Simulation summary

1. gas-phase reaction RuCp2 + C6H5OH → Ru(OC6H5)Cp + CpH, second reactant: a molecular model of a phenolic hydroxyl; surface modeled: an oxidised carbon mask, or a resist: transition-state theory with Eckart tunneling on PBE0-D3(BJ)//ωB97X-D3(BJ) (remark: not checked against measurements) log10 of the high-pressure-limit rate constant (cm³ molecule⁻¹ s⁻¹) at 100 °C -40.2, log10 of the high-pressure-limit rate constant (cm³ molecule⁻¹ s⁻¹) at 200 °C -34.1, log10 of the high-pressure-limit rate constant (cm³ molecule⁻¹ s⁻¹) at 300 °C -30.7, log10 of the high-pressure-limit rate constant (cm³ molecule⁻¹ s⁻¹) at 400 °C -28.2
2. addition reaction WO2Cl2 + NH3 → WO(NH2)(OH)Cl2 in the gas phase: transition-state theory with Eckart tunneling on r2SCAN-D4//ωB97X-D3(BJ) (remark: not checked against measurements; may be far slower at low pressure) log10 of the high-pressure-limit rate constant (cm³ molecule⁻¹ s⁻¹) at 100 °C -21.7, log10 of the high-pressure-limit rate constant (cm³ molecule⁻¹ s⁻¹) at 200 °C -20.1, log10 of the high-pressure-limit rate constant (cm³ molecule⁻¹ s⁻¹) at 300 °C -18.9, log10 of the high-pressure-limit rate constant (cm³ molecule⁻¹ s⁻¹) at 400 °C -18.1
3. gas-phase reaction Zr(N(CH3)2)4 + SiH(NH2)3 → ZrH(N(CH3)2)3 + Si(NH2)3(N(CH3)2), second reactant: a molecular model of a hydride on nitride; surface modeled: silicon nitride: transition-state theory with Eckart tunneling on PW6B95-D3(BJ)//ωB97X-D3(BJ) (remark: not checked against measurements; another of the model's groups binds in the highest saddle, which may lie too low; overstated, as the saddle lies below the reactants) log10 of the high-pressure-limit rate constant (cm³ molecule⁻¹ s⁻¹) at 100 °C -13.8, log10 of the high-pressure-limit rate constant (cm³ molecule⁻¹ s⁻¹) at 200 °C -13.3, log10 of the high-pressure-limit rate constant (cm³ molecule⁻¹ s⁻¹) at 300 °C -13.8, log10 of the high-pressure-limit rate constant (cm³ molecule⁻¹ s⁻¹) at 400 °C -14.2
4. gas-phase reaction Al(CH3CH(CH3)O)(CH3)2 + Si(OCH3)(OSiH3)3 → Al(CH3CH(CH3)O)(CH3O)(CH3) + Si(CH3)(OSiH3)3, second reactant: a molecular model of a methoxy group; surface modeled: silica: transition-state theory with Eckart tunneling on ωB97M-V//ωB97X-D3(BJ) (remark: not checked against measurements) log10 of the high-pressure-limit rate constant (cm³ molecule⁻¹ s⁻¹) at 100 °C -22.4, log10 of the high-pressure-limit rate constant (cm³ molecule⁻¹ s⁻¹) at 200 °C -21.7, log10 of the high-pressure-limit rate constant (cm³ molecule⁻¹ s⁻¹) at 300 °C -21.2, log10 of the high-pressure-limit rate constant (cm³ molecule⁻¹ s⁻¹) at 400 °C -20.8
5. gas-phase reaction Ru(EtCp)(dmpd) + C6H5OH → Ru(OC6H5)(dmpd) + EtCpH, second reactant: a molecular model of a phenolic hydroxyl; surface modeled: an oxidised carbon mask, or a resist; EtCpH: 1-ethylcyclopentadiene, dmpd: 2,4-dimethylpentadienyl: transition-state theory with Eckart tunneling on r2SCAN-D4//ωB97X-D3(BJ) (remark: not checked against measurements) log10 of the high-pressure-limit rate constant (cm³ molecule⁻¹ s⁻¹) at 100 °C -33.5, log10 of the high-pressure-limit rate constant (cm³ molecule⁻¹ s⁻¹) at 200 °C -29.8, log10 of the high-pressure-limit rate constant (cm³ molecule⁻¹ s⁻¹) at 300 °C -27.5, log10 of the high-pressure-limit rate constant (cm³ molecule⁻¹ s⁻¹) at 400 °C -25.8
6. gas-phase ligand-exchange reaction SnCl4 + Al(CH3)3 → Sn(CH3)Cl3 + Al(CH3)2Cl: transition-state theory with Eckart tunneling on CCSD(T)//ωB97X-D3(BJ) (remark: not checked against measurements; overstated, as the saddle lies below the reactants; its basis overbinds saddles with such heavy atoms, so the barrier is probably too low) log10 of the high-pressure-limit rate constant (cm³ molecule⁻¹ s⁻¹) at 100 °C -14.7, log10 of the high-pressure-limit rate constant (cm³ molecule⁻¹ s⁻¹) at 200 °C -14.7, log10 of the high-pressure-limit rate constant (cm³ molecule⁻¹ s⁻¹) at 300 °C -14.6, log10 of the high-pressure-limit rate constant (cm³ molecule⁻¹ s⁻¹) at 400 °C -14.5
7. gas-phase ligand-exchange reaction SiBr4 + SiH2Cl2 → SiBr3Cl + SiH2BrCl: transition-state theory with Eckart tunneling on PBE0-D3(BJ)//ωB97X-D3(BJ) (remark: not checked against measurements) log10 of the high-pressure-limit rate constant (cm³ molecule⁻¹ s⁻¹) at 100 °C -38.3, log10 of the high-pressure-limit rate constant (cm³ molecule⁻¹ s⁻¹) at 200 °C -33.2, log10 of the high-pressure-limit rate constant (cm³ molecule⁻¹ s⁻¹) at 300 °C -29.9, log10 of the high-pressure-limit rate constant (cm³ molecule⁻¹ s⁻¹) at 400 °C -27.5
8. gas-phase reaction H2O + cyclo[OSiH2OSiH2OSiH2OSiH2] → HOSiH2OSiH2OSiH2OSiH2OH, second reactant: a molecular model of a siloxane ring of four Si; surface modeled: silica: transition-state theory with Eckart tunneling on PW6B95-D3(BJ)//ωB97X-D3(BJ) (remark: not checked against measurements) log10 of the high-pressure-limit rate constant (cm³ molecule⁻¹ s⁻¹) at 100 °C -28.7, log10 of the high-pressure-limit rate constant (cm³ molecule⁻¹ s⁻¹) at 200 °C -25.4, log10 of the high-pressure-limit rate constant (cm³ molecule⁻¹ s⁻¹) at 300 °C -23.3, log10 of the high-pressure-limit rate constant (cm³ molecule⁻¹ s⁻¹) at 400 °C -21.7
9. gas-phase reaction Hf(CH3O)3Cp + Si(OH)2(OSiH3)2 → Hf(OSi(OH)(OSiH3)2)(CH3O)3 + CpH, second reactant: a molecular model of a geminal silanol; surface modeled: silica: transition-state theory with Eckart tunneling on PW6B95-D3(BJ)//ωB97X-D3(BJ) (remark: not checked against measurements) log10 of the high-pressure-limit rate constant (cm³ molecule⁻¹ s⁻¹) at 100 °C -21.3, log10 of the high-pressure-limit rate constant (cm³ molecule⁻¹ s⁻¹) at 200 °C -20.7, log10 of the high-pressure-limit rate constant (cm³ molecule⁻¹ s⁻¹) at 300 °C -20.3, log10 of the high-pressure-limit rate constant (cm³ molecule⁻¹ s⁻¹) at 400 °C -20.0
10. gas-phase ligand-exchange reaction NbCl5 + SiH2I2 → NbCl4I + SiH2ClI: transition-state theory with Eckart tunneling on CCSD(T)//ωB97X-D3(BJ) (remark: not checked against measurements; its basis overbinds saddles with such heavy atoms, so the barrier is probably too low) log10 of the high-pressure-limit rate constant (cm³ molecule⁻¹ s⁻¹) at 100 °C -24.3, log10 of the high-pressure-limit rate constant (cm³ molecule⁻¹ s⁻¹) at 200 °C -22.4, log10 of the high-pressure-limit rate constant (cm³ molecule⁻¹ s⁻¹) at 300 °C -21.2, log10 of the high-pressure-limit rate constant (cm³ molecule⁻¹ s⁻¹) at 400 °C -20.3
11. gas-phase protolysis NiCp2 + CH3OH → Ni(CH3O)Cp + CpH: transition-state theory with Eckart tunneling on PW6B95-D3(BJ)//ωB97X-D3(BJ) (remark: the same calculation in ωB97M-V missed its lab check on rates) log10 of the high-pressure-limit rate constant (cm³ molecule⁻¹ s⁻¹) at 100 °C -28.1, log10 of the high-pressure-limit rate constant (cm³ molecule⁻¹ s⁻¹) at 200 °C -25.0, log10 of the high-pressure-limit rate constant (cm³ molecule⁻¹ s⁻¹) at 300 °C -23.0, log10 of the high-pressure-limit rate constant (cm³ molecule⁻¹ s⁻¹) at 400 °C -21.5
12. gas-phase conversion of PtCl2(CO)2 to Pt(SiH3)Cl(CO)2 via silylation by Si2H6 with release of SiH3Cl: transition-state theory with Eckart tunneling on ωB97M-V//ωB97X-D3(BJ) (remark: not checked against measurements; a far lower saddle may exist) log10 of the high-pressure-limit rate constant (cm³ molecule⁻¹ s⁻¹) at 100 °C -30.2, log10 of the high-pressure-limit rate constant (cm³ molecule⁻¹ s⁻¹) at 200 °C -26.9, log10 of the high-pressure-limit rate constant (cm³ molecule⁻¹ s⁻¹) at 300 °C -24.7, log10 of the high-pressure-limit rate constant (cm³ molecule⁻¹ s⁻¹) at 400 °C -23.2
13. gas-phase protolysis CoCp2 + HCOOH → Co(HCOO)Cp + CpH: transition-state theory with Eckart tunneling on ωB97M-V//ωB97X-D3(BJ) (remark: this method missed its lab check on rates; part of the path wasn't followed, so the barrier may be higher; needs a change of spin, so may be far slower) log10 k_inf (quartet channel, T = 100 °C, k_inf in cm3 molecule-1 s-1) -20.2, log10 k_inf (quartet channel, T = 200 °C, k_inf in cm3 molecule-1 s-1) -18.7, log10 k_inf (quartet channel, T = 300 °C, k_inf in cm3 molecule-1 s-1) -17.7, log10 k_inf (quartet channel, T = 400 °C, k_inf in cm3 molecule-1 s-1) -17.0
14. the gas-phase ligand exchange AlH(CH3)2 + SiH2Cl2 → Al(CH3)2Cl + SiH3Cl: transition-state theory with Eckart tunneling on CCSD(T)//ωB97X-D3(BJ) (remark: not checked against measurements; overstated, as the saddle lies below the reactants) log10 of the high-pressure-limit rate constant (cm³ molecule⁻¹ s⁻¹) at 100 °C -14.9, log10 of the high-pressure-limit rate constant (cm³ molecule⁻¹ s⁻¹) at 200 °C -14.8, log10 of the high-pressure-limit rate constant (cm³ molecule⁻¹ s⁻¹) at 300 °C -14.8, log10 of the high-pressure-limit rate constant (cm³ molecule⁻¹ s⁻¹) at 400 °C -14.7
15. gas-phase protolysis Ru(C2H5)Cp(CO)2 + HCOOH → Ru(C2H5)(HCOO)(CO)2 + CpH: transition-state theory with Eckart tunneling on PBE0-D3(BJ)//ωB97X-D3(BJ) (ωB97X-V for some structures) (remark: the same calculation in ωB97M-V missed its lab check on rates) log10 of the high-pressure-limit rate constant (cm³ molecule⁻¹ s⁻¹) at 100 °C -31.5, log10 of the high-pressure-limit rate constant (cm³ molecule⁻¹ s⁻¹) at 200 °C -28.1, log10 of the high-pressure-limit rate constant (cm³ molecule⁻¹ s⁻¹) at 300 °C -25.8, log10 of the high-pressure-limit rate constant (cm³ molecule⁻¹ s⁻¹) at 400 °C -24.1
16. the gas-phase reaction Si(CH3)3(NHSi(CH3)3) + Si(NH2)(OSiH3)3 → Si(CH3)3(NHSi(OSiH3)3) + Si(CH3)3(NH2), second reactant: a molecular model of an amino group on oxide; surface modeled: silicon oxynitride: transition-state theory with Eckart tunneling on PW6B95-D3(BJ)//ωB97X-D3(BJ) (remark: not checked against measurements) log10 of the high-pressure-limit rate constant (cm³ molecule⁻¹ s⁻¹) at 100 °C -37.1, log10 of the high-pressure-limit rate constant (cm³ molecule⁻¹ s⁻¹) at 200 °C -33.2, log10 of the high-pressure-limit rate constant (cm³ molecule⁻¹ s⁻¹) at 300 °C -30.7, log10 of the high-pressure-limit rate constant (cm³ molecule⁻¹ s⁻¹) at 400 °C -28.9
17. gas-phase ligand-exchange reaction MoF5 + Si2H6 → MoHF4 + SiH3SiH2F: transition-state theory with Eckart tunneling on PW6B95-D3(BJ)//ωB97X-D3(BJ) (ωB97X-V for some structures) (remark: not checked against measurements) log10 of the high-pressure-limit rate constant (cm³ molecule⁻¹ s⁻¹) at 100 °C -20.2, log10 of the high-pressure-limit rate constant (cm³ molecule⁻¹ s⁻¹) at 200 °C -19.0, log10 of the high-pressure-limit rate constant (cm³ molecule⁻¹ s⁻¹) at 300 °C -18.2, log10 of the high-pressure-limit rate constant (cm³ molecule⁻¹ s⁻¹) at 400 °C -17.6
18. gas-phase oxidative addition Rh(MeCp) + Si2H6 → Rh(MeCp)(SiH3)2: transition-state theory with Eckart tunneling on ωB97M-V//ωB97X-D3(BJ) (remark: this method missed its lab check on rates; in ωB97M-V at 300 °C it's limited by collisions, so only an upper bound; needs a change of spin, so may be far slower; overstated, as the saddle lies below the reactants; may be far slower at low pressure; a path in another spin may be far faster) log10 of the high-pressure-limit rate constant (cm³ molecule⁻¹ s⁻¹) for the triplet pathway at 100 °C -9.5, log10 of the high-pressure-limit rate constant (cm³ molecule⁻¹ s⁻¹) for the triplet pathway at 200 °C -9.4, log10 of the high-pressure-limit rate constant (cm³ molecule⁻¹ s⁻¹) for the triplet pathway at 300 °C -9.4, log10 of the high-pressure-limit rate constant (cm³ molecule⁻¹ s⁻¹) for the triplet pathway at 400 °C -9.4
19. gas-phase reaction HfCp2Cl2 + SiH(NH2)3 → HfHCp2Cl + SiCl(NH2)3, second reactant: a molecular model of a hydride on nitride; surface modeled: silicon nitride: transition-state theory with Eckart tunneling on PW6B95-D3(BJ)//ωB97X-D3(BJ) (remark: not checked against measurements) log10 of the high-pressure-limit rate constant (cm³ molecule⁻¹ s⁻¹) at 100 °C -27.0, log10 of the high-pressure-limit rate constant (cm³ molecule⁻¹ s⁻¹) at 200 °C -24.8, log10 of the high-pressure-limit rate constant (cm³ molecule⁻¹ s⁻¹) at 300 °C -23.3, log10 of the high-pressure-limit rate constant (cm³ molecule⁻¹ s⁻¹) at 400 °C -22.2
20. gas-phase reaction Ru(cyclo[CHCHCHCHN])(EtCp) + SiH(NH2)3 → RuH(EtCp) + Si(NH2)3(cyclo[NCHCHCHCH]), second reactant: a molecular model of a hydride on nitride; surface modeled: silicon nitride: transition-state theory with Eckart tunneling on ωB97M-V//ωB97X-D3(BJ) (remark: not checked against measurements; in ωB97M-V at 300 °C it's limited by the products' separation, so only an upper bound; another of the model's groups binds in the highest saddle, which may lie too low) log10 of the high-pressure-limit rate constant (cm³ molecule⁻¹ s⁻¹) at 100 °C -34.6, log10 of the high-pressure-limit rate constant (cm³ molecule⁻¹ s⁻¹) at 200 °C -29.0, log10 of the high-pressure-limit rate constant (cm³ molecule⁻¹ s⁻¹) at 300 °C -25.4, log10 of the high-pressure-limit rate constant (cm³ molecule⁻¹ s⁻¹) at 400 °C -22.8
21. addition reaction MoOF4 + N2H4 → Mo(NH2NH)(OH)F4 in the gas phase: transition-state theory with Eckart tunneling on CCSD(T)//ωB97X-D3(BJ) (remark: not checked against measurements; may be far slower at low pressure; its basis overbinds saddles with such heavy atoms, so the barrier is probably too low) log10 of the high-pressure-limit rate constant (cm³ molecule⁻¹ s⁻¹) at 100 °C -23.3, log10 of the high-pressure-limit rate constant (cm³ molecule⁻¹ s⁻¹) at 200 °C -21.7, log10 of the high-pressure-limit rate constant (cm³ molecule⁻¹ s⁻¹) at 300 °C -20.6, log10 of the high-pressure-limit rate constant (cm³ molecule⁻¹ s⁻¹) at 400 °C -19.7
22. the gas-phase addition MoO2Br2 + CH4 → Mo(CH3O)(OH)Br2: transition-state theory with Eckart tunneling on CCSD(T)//ωB97X-D3(BJ) (remark: not checked against measurements; needs a change of spin, so may be far slower; may be far slower at low pressure; a path in another spin may be far faster; its basis overbinds saddles with such heavy atoms, so the barrier is probably too low) singlet-channel log₁₀[k∞(100 °C)/(cm³ molecule⁻¹ s⁻¹)] -57.9, singlet-channel log₁₀[k∞(200 °C)/(cm³ molecule⁻¹ s⁻¹)] -48.5, singlet-channel log₁₀[k∞(300 °C)/(cm³ molecule⁻¹ s⁻¹)] -42.3, singlet-channel log₁₀[k∞(400 °C)/(cm³ molecule⁻¹ s⁻¹)] -37.9
23. the gas-phase reaction Al(CH3)3 + cyclo[OSiH2OSiH2] → Al(OSiH2OSiH2CH3)(CH3)2, second reactant: a molecular model of a siloxane ring of two Si; surface modeled: silica: transition-state theory with Eckart tunneling on PW6B95-D3(BJ)//ωB97X-D3(BJ) (remark: not checked against measurements; overstated, as the saddle lies below the reactants) log10 of the high-pressure-limit rate constant (cm³ molecule⁻¹ s⁻¹) at 100 °C -9.5, log10 of the high-pressure-limit rate constant (cm³ molecule⁻¹ s⁻¹) at 200 °C -9.5, log10 of the high-pressure-limit rate constant (cm³ molecule⁻¹ s⁻¹) at 300 °C -9.7, log10 of the high-pressure-limit rate constant (cm³ molecule⁻¹ s⁻¹) at 400 °C -10.2
24. MoF4 + HF abstraction channel of the gas-phase H + MoF5 reaction: transition-state theory with Eckart tunneling on PW6B95-D3(BJ)//ωB97X-D3(BJ) (remark: not checked against measurements) log10 of the high-pressure-limit rate constant (cm³ molecule⁻¹ s⁻¹) at 100 °C -15.4, log10 of the high-pressure-limit rate constant (cm³ molecule⁻¹ s⁻¹) at 200 °C -14.5, log10 of the high-pressure-limit rate constant (cm³ molecule⁻¹ s⁻¹) at 300 °C -13.8, log10 of the high-pressure-limit rate constant (cm³ molecule⁻¹ s⁻¹) at 400 °C -13.4
25. gas-phase ligand-exchange reaction WCl6 + AlH3 → WHCl5 + AlH2Cl: transition-state theory with Eckart tunneling on ωB97M-V//ωB97X-D3(BJ) (remark: not checked against measurements; part of the path wasn't followed, so the barrier may be higher) log10 of the high-pressure-limit rate constant (cm³ molecule⁻¹ s⁻¹) at 100 °C -14.5, log10 of the high-pressure-limit rate constant (cm³ molecule⁻¹ s⁻¹) at 200 °C -14.0, log10 of the high-pressure-limit rate constant (cm³ molecule⁻¹ s⁻¹) at 300 °C -13.7, log10 of the high-pressure-limit rate constant (cm³ molecule⁻¹ s⁻¹) at 400 °C -13.4
26. gas-phase reaction Hf(CH3)2Cp2 + Si(OH)2(OSiH3)2 → Hf(OSi(OH)(OSiH3)2)(CH3)2Cp + CpH, second reactant: a molecular model of a geminal silanol; surface modeled: silica: transition-state theory with Eckart tunneling on ωB97M-V//ωB97X-D3(BJ) (remark: not checked against measurements; part of the path wasn't followed, so the barrier may be higher) log10 of the high-pressure-limit rate constant (cm³ molecule⁻¹ s⁻¹) at 100 °C -24.9, log10 of the high-pressure-limit rate constant (cm³ molecule⁻¹ s⁻¹) at 200 °C -23.4, log10 of the high-pressure-limit rate constant (cm³ molecule⁻¹ s⁻¹) at 300 °C -22.4, log10 of the high-pressure-limit rate constant (cm³ molecule⁻¹ s⁻¹) at 400 °C -21.6
27. gas-phase oxidative-addition pathway from Ir(CH2CHCH2)(CO)2 + SiH2Cl2 to Ir(CH2CHCH2)(SiH2Cl)Cl(CO)2: transition-state theory with Eckart tunneling on PW6B95-D3(BJ)//ωB97X-D3(BJ) (remark: the same calculation in ωB97M-V missed its lab check on rates; may be far slower at low pressure) log10 of the high-pressure-limit rate constant (cm³ molecule⁻¹ s⁻¹) at 100 °C -24.7, log10 of the high-pressure-limit rate constant (cm³ molecule⁻¹ s⁻¹) at 200 °C -22.8, log10 of the high-pressure-limit rate constant (cm³ molecule⁻¹ s⁻¹) at 300 °C -21.5, log10 of the high-pressure-limit rate constant (cm³ molecule⁻¹ s⁻¹) at 400 °C -20.6
28. addition reaction OsO4 + Si2H6 → OsO2(SiH3O)2 in the gas phase: transition-state theory with Eckart tunneling on PW6B95-D3(BJ)//ωB97X-D3(BJ) (remark: not checked against measurements; may be far slower at low pressure) log10 of the high-pressure-limit rate constant (cm³ molecule⁻¹ s⁻¹) at 100 °C -22.0, log10 of the high-pressure-limit rate constant (cm³ molecule⁻¹ s⁻¹) at 200 °C -20.3, log10 of the high-pressure-limit rate constant (cm³ molecule⁻¹ s⁻¹) at 300 °C -19.1, log10 of the high-pressure-limit rate constant (cm³ molecule⁻¹ s⁻¹) at 400 °C -18.3
29. gas-phase reaction CoCp2 + SiH(NH2)3 → CoHCp + Si(NH2)3(cyclo[CHCHCHCHCH]), second reactant: a molecular model of a hydride on nitride; surface modeled: silicon nitride: transition-state theory with Eckart tunneling on ωB97M-V//ωB97X-D3(BJ) (remark: not checked against measurements; another of the model's groups binds in the highest saddle, which may lie too low; needs a change of spin, so may be far slower) log10 k_inf (quartet channel, T = 100 °C, k_inf in cm3 molecule-1 s-1) -29.0, log10 k_inf (quartet channel, T = 200 °C, k_inf in cm3 molecule-1 s-1) -26.2, log10 k_inf (quartet channel, T = 300 °C, k_inf in cm3 molecule-1 s-1) -24.3, log10 k_inf (quartet channel, T = 400 °C, k_inf in cm3 molecule-1 s-1) -23.0
30. gas-phase protolysis Pt(MeCp)(CH3)3 + CH3CH(CH3)OH → Pt(CH3CH(CH3)O)(MeCp)(CH3)2 + CH4: transition-state theory with Eckart tunneling on r2SCAN-D4//ωB97X-D3(BJ) (remark: the same calculation in ωB97M-V missed its lab check on rates) log10 of the high-pressure-limit rate constant (cm³ molecule⁻¹ s⁻¹) at 100 °C -37.0, log10 of the high-pressure-limit rate constant (cm³ molecule⁻¹ s⁻¹) at 200 °C -32.7, log10 of the high-pressure-limit rate constant (cm³ molecule⁻¹ s⁻¹) at 300 °C -29.9, log10 of the high-pressure-limit rate constant (cm³ molecule⁻¹ s⁻¹) at 400 °C -27.8
31. the gas-phase abstraction TiCpCl3 + SiH3 → TiCpCl2 + SiH3Cl: transition-state theory with Eckart tunneling on r2SCAN-D4//ωB97X-D3(BJ) (remark: not checked against measurements; overstated, as the saddle lies below the reactants) log10 of the high-pressure-limit rate constant (cm³ molecule⁻¹ s⁻¹) at 100 °C -13.3, log10 of the high-pressure-limit rate constant (cm³ molecule⁻¹ s⁻¹) at 200 °C -13.4, log10 of the high-pressure-limit rate constant (cm³ molecule⁻¹ s⁻¹) at 300 °C -13.5, log10 of the high-pressure-limit rate constant (cm³ molecule⁻¹ s⁻¹) at 400 °C -13.6
32. the gas-phase protolysis Rh(CH2CHCH2)(CO)2 + HI → RhI(CO)2 + CH3CHCH2: transition-state theory with Eckart tunneling on r2SCAN-D4//ωB97X-D3(BJ) (remark: the same calculation in ωB97M-V missed its lab check on rates) log10 of the high-pressure-limit rate constant (cm³ molecule⁻¹ s⁻¹) at 100 °C -16.2, log10 of the high-pressure-limit rate constant (cm³ molecule⁻¹ s⁻¹) at 200 °C -15.7, log10 of the high-pressure-limit rate constant (cm³ molecule⁻¹ s⁻¹) at 300 °C -15.3, log10 of the high-pressure-limit rate constant (cm³ molecule⁻¹ s⁻¹) at 400 °C -15.1